Calculated properties

| Formula | Case | Method | Remark | Result |
|---|---|---|---|---|
| amorphous In-Ga-Zn oxide (In:Ga:Zn = 1:4:1) | O atom (bonded to 1 In and 2 Ga; 2.63 Å from the defect) at an O vacancy (charge 0; the missing O was bonded to 1 In and 3 Ga; nearest metals Ga at 1.5 Å, Ga at 2.0 Å, Ga at 2.4 Å, In at 2.5 Å and Ga at 3.2 Å) | DFT-r2SCAN | not checked against measurements; a learned potential made the glass; with the core hole its sign may differ | O 1s XPS binding energy shift (initial-state approximation) referenced to the mean of all O sites in the defect-free film 0.19 eV; initial-state O 1s core-level shift (CLS) from the same atom's binding energy in the pristine structure 0.14 eV |
| amorphous In-Ga-Zn-O (In:Ga:Zn = 3:1:2) | O atom (bonded to 2 In and 1 Ga; 3.34 Å from the defect) at an O vacancy with one H 4.0 Å away (charge -1; as H on metal; the missing O was bonded to 2 In and 2 Zn; the metals nearest to the vacant site are In at 1.3 Å, In at 1.7 Å, In at 2.8 Å, Zn at 3.8 Å and Ga at 3.8 Å) | DFT-r2SCAN | not checked against measurements; a learned potential made the glass; metals trap two of the electrons, and in HSE06 such forms are almost never as stable as charge +1; without the cell's charged background, about 0.2 eV higher per unit of positive charge; with the core hole its sign may differ | O 1s XPS binding energy shift (initial-state approximation) referenced to the mean of all O sites in the defect-free film -0.43 eV; initial-state O 1s core-level shift (CLS) from the same atom's binding energy in the pristine structure -0.24 eV |
| non-crystalline In-Zn oxide of metal composition In:Zn = 1:5 | O atom (bonded to 4 Zn; 3.24 Å from the defect) at interstitial H (charge -1; as a hydroxyl; nearest metals Zn at 2.4 Å, Zn at 2.5 Å, Zn at 2.7 Å, Zn at 2.8 Å and Zn at 2.8 Å) | DFT-r2SCAN | not checked against measurements; a learned potential made the glass; it may ionize in a larger cell; metals trap two of the electrons, and in HSE06 such forms are almost never as stable as charge +1; without the cell's charged background, about 0.2 eV higher per unit of positive charge; with the core hole its sign may differ | O 1s XPS binding energy shift (initial-state approximation) referenced to the mean of all O sites in the defect-free film -0.04 eV; initial-state O 1s core-level shift (CLS) from the same atom's binding energy in the pristine structure 0.08 eV |
| non-crystalline In-Ga oxide of metal composition In:Ga = 1:2 | O atom (bonded to 1 In and 2 Ga; 3.06 Å from the defect) at interstitial H (charge +1; as a hydroxyl; nearest metals Ga at 2.4 Å, Ga at 2.5 Å, In at 2.6 Å, Ga at 2.9 Å and In at 3.3 Å) | DFT-r2SCAN | not checked against measurements; a learned potential made the glass; includes a lasting rearrangement of the glass; without the cell's charged background, about 0.2 eV higher per unit of positive charge; with the core hole its sign may differ | O 1s XPS binding energy shift (initial-state approximation) referenced to the mean of all O sites in the defect-free film -0.07 eV; initial-state O 1s core-level shift (CLS) from the same atom's binding energy in the pristine structure -0.23 eV |
| non-crystalline In-Zn oxide of metal composition In:Zn = 2:1 | O atom (bonded to 3 In and 1 Zn; 3.45 Å from the defect) at an O vacancy (charge +2; the missing O was bonded to 4 In and 1 Zn; nearest metals Zn at 2.3 Å, In at 2.4 Å, In at 2.4 Å, In at 2.5 Å and In at 2.8 Å) | DFT-r2SCAN | not checked against measurements; a learned potential made the glass; includes a lasting rearrangement of the glass; without the cell's charged background, about 0.2 eV higher per unit of positive charge; with the core hole its sign may differ | O 1s XPS binding energy shift (initial-state approximation) referenced to the mean of all O sites in the defect-free film -0.06 eV; initial-state O 1s core-level shift (CLS) from the same atom's binding energy in the pristine structure -0.20 eV |
| amorphous In-Ga-Zn-O (In:Ga:Zn = 2:1:3) | O atom (bonded to 1 In and 3 Zn; 2.64 Å from the defect) at an O vacancy (charge +2; the missing O was bonded to 1 In, 1 Ga and 2 Zn; nearest metals Zn at 2.2 Å, Ga at 2.3 Å, Zn at 2.4 Å, In at 2.6 Å and Zn at 3.4 Å) | DFT-r2SCAN | not checked against measurements; a learned potential made the glass; without the cell's charged background, about 0.2 eV higher per unit of positive charge; with the core hole its sign may differ | O 1s XPS binding energy shift (initial-state approximation) referenced to the mean of all O sites in the defect-free film -0.07 eV; initial-state O 1s core-level shift (CLS) from the same atom's binding energy in the pristine structure 0.39 eV |
| amorphous In-Ga-Zn-O (In:Ga:Zn = 3:2:1) | O atom (bonded to 2 In and 2 Zn; 3.80 Å from the defect) at an O vacancy (charge 0; the missing O was bonded to 2 In, 1 Ga and 1 Zn; nearest metals In at 1.7 Å, Ga at 1.8 Å, Zn at 2.2 Å, In at 2.4 Å and In at 3.4 Å) | DFT-r2SCAN | not checked against measurements; a learned potential made the glass; with the core hole its sign may differ | O 1s XPS binding energy shift (initial-state approximation) referenced to the mean of all O sites in the defect-free film 0.07 eV; initial-state O 1s core-level shift (CLS) from the same atom's binding energy in the pristine structure 0.02 eV |
| non-crystalline Ga-Zn oxide of metal composition Ga:Zn = 2:1 | O atom (bonded to 1 Ga and 3 Zn; 3.07 Å from the defect) at an O vacancy holding two H (charge +2; as one H on metal and a hydroxyl; the missing O was bonded to 2 Ga and 2 Zn; nearest metals Ga at 1.7 Å, Ga at 2.3 Å, Zn at 2.4 Å, Zn at 2.5 Å and Ga at 3.5 Å) | DFT-r2SCAN | not checked against measurements; a learned potential made the glass; without the cell's charged background, about 0.2 eV higher per unit of positive charge; with the core hole its sign may differ | O 1s XPS binding energy shift (initial-state approximation) referenced to the mean of all O sites in the defect-free film 0.28 eV; initial-state O 1s core-level shift (CLS) from the same atom's binding energy in the pristine structure 0.15 eV |
| amorphous In-Ga-Zn oxide (In:Ga:Zn = 1:3:2) | O atom (bonded to 1 Ga and 3 Zn; 2.88 Å from the defect) at an O vacancy with one H 2.6 Å away (charge -1; as H on metal; the missing O was bonded to 1 Ga and 3 Zn; the metals nearest to the vacant site are Ga at 1.5 Å, Zn at 1.7 Å, Zn at 1.8 Å, Zn at 3.0 Å and Ga at 3.3 Å) | DFT-r2SCAN | not checked against measurements; a learned potential made the glass; metals trap two of the electrons, and in HSE06 such forms are almost never as stable as charge +1; without the cell's charged background, about 0.2 eV higher per unit of positive charge; with the core hole its sign may differ | O 1s XPS binding energy shift (initial-state approximation) referenced to the mean of all O sites in the defect-free film 0.37 eV; initial-state O 1s core-level shift (CLS) from the same atom's binding energy in the pristine structure 0.01 eV |
| amorphous In-Ga-Zn-O (In:Ga:Zn = 2:3:1) | O atom (bonded to 1 In, 2 Ga and 1 Zn; 3.36 Å from the defect) at an O vacancy holding one H (charge -1; as H on metal; the missing O was bonded to 1 In, 1 Ga and 1 Zn; nearest metals In at 1.8 Å, Zn at 2.1 Å, Ga at 2.3 Å, In at 3.2 Å and In at 3.3 Å) | DFT-r2SCAN | not checked against measurements; a learned potential made the glass; it may ionize in a larger cell; metals trap two of the electrons, and in HSE06 such forms are almost never as stable as charge +1; includes a lasting rearrangement of the glass; without the cell's charged background, about 0.2 eV higher per unit of positive charge; with the core hole its sign may differ | O 1s XPS binding energy shift (initial-state approximation) referenced to the mean of all O sites in the defect-free film 0.15 eV; initial-state O 1s core-level shift (CLS) from the same atom's binding energy in the pristine structure -0.19 eV |
| am-InGaZnO4 | O atom (bonded to 3 In and 1 Zn; 3.48 Å from the defect) at an O vacancy holding one H (charge -1; as H on metal; the missing O was bonded to 1 Ga and 3 Zn; nearest metals Zn at 1.6 Å, Zn at 1.8 Å, Ga at 1.9 Å, Zn at 2.0 Å and In at 3.4 Å) | DFT-r2SCAN | not checked against measurements; a learned potential made the glass; metals trap two of the electrons, and in HSE06 such forms are almost never as stable as charge +1; without the cell's charged background, about 0.2 eV higher per unit of positive charge; with the core hole its sign may differ | O 1s XPS binding energy shift (initial-state approximation) referenced to the mean of all O sites in the defect-free film -0.06 eV; initial-state O 1s core-level shift (CLS) from the same atom's binding energy in the pristine structure -0.09 eV |
| amorphous In-Ga-Zn-O (In:Ga:Zn = 3:1:1) | O atom (bonded to 3 In and 1 Zn; 3.13 Å from the defect) at an O vacancy with one H 2.7 Å away (charge -1; as H on metal; the missing O was bonded to 2 In and 1 Ga; the metals nearest to the vacant site are In at 1.5 Å, Ga at 1.7 Å, In at 2.9 Å, Zn at 3.2 Å and In at 3.3 Å) | DFT-r2SCAN | not checked against measurements; a learned potential made the glass; metals trap two of the electrons, and in HSE06 such forms are almost never as stable as charge +1; includes a lasting rearrangement of the glass; without the cell's charged background, about 0.2 eV higher per unit of positive charge; with the core hole its sign may differ | O 1s XPS binding energy shift (initial-state approximation) referenced to the mean of all O sites in the defect-free film 0.12 eV; initial-state O 1s core-level shift (CLS) from the same atom's binding energy in the pristine structure 0.17 eV |
| amorphous Ga-Zn oxide (Ga:Zn = 1:5) | O atom (bonded to 4 Zn; 3.36 Å from the defect) at an O vacancy holding one H (charge +1; as H on metal; the missing O was bonded to 1 Ga and 3 Zn; nearest metals Zn at 1.9 Å, Ga at 2.0 Å, Zn at 2.0 Å, Zn at 2.4 Å and Zn at 3.1 Å) | DFT-r2SCAN | not checked against measurements; a learned potential made the glass; without the cell's charged background, about 0.2 eV higher per unit of positive charge; with the core hole its sign may differ | O 1s XPS binding energy shift (initial-state approximation) referenced to the mean of all O sites in the defect-free film -0.48 eV; initial-state O 1s core-level shift (CLS) from the same atom's binding energy in the pristine structure -0.85 eV |
| amorphous In-Ga-Zn-O (In:Ga:Zn = 1:1:4) | O atom (bonded to 1 In, 1 Ga and 2 Zn; 3.22 Å from the defect) at an O vacancy holding one H (charge -1; as H on metal; the missing O was bonded to 1 In and 3 Zn; nearest metals Zn at 1.7 Å, Zn at 1.9 Å, Zn at 2.0 Å, In at 2.4 Å and Zn at 3.6 Å) | DFT-r2SCAN | not checked against measurements; a learned potential made the glass; it may ionize in a larger cell; metals trap two of the electrons, and in HSE06 such forms are almost never as stable as charge +1; includes a lasting rearrangement of the glass; without the cell's charged background, about 0.2 eV higher per unit of positive charge; with the core hole its sign may differ | O 1s XPS binding energy shift (initial-state approximation) referenced to the mean of all O sites in the defect-free film 0.56 eV; initial-state O 1s core-level shift (CLS) from the same atom's binding energy in the pristine structure 0.06 eV |
| non-crystalline In-Zn oxide of metal composition In:Zn = 5:1 | O atom (bonded to 4 In; 2.25 Å from the defect) at an O vacancy (charge 0; the missing O was bonded to 3 In; nearest metals In at 1.6 Å, In at 1.7 Å, In at 2.0 Å and In at 3.8 Å) | DFT-r2SCAN | not checked against measurements; a learned potential made the glass; with the core hole its sign may differ | O 1s XPS binding energy shift (initial-state approximation) referenced to the mean of all O sites in the defect-free film 0.41 eV; initial-state O 1s core-level shift (CLS) from the same atom's binding energy in the pristine structure 0.47 eV |
| non-crystalline In-Ga oxide of metal composition In:Ga = 1:5 | O atom (neighbours Ga at 1.84 Å (which has 4 O), Ga at 1.90 Å (5 O), In at 2.13 Å (5 O)), defect-free quenched configuration #5 | DFT-r2SCAN | not checked against measurements; a learned potential made the glass | O 1s XPS binding energy shift (initial-state approximation) referenced to the mean of all O sites in the defect-free film 0.19 eV |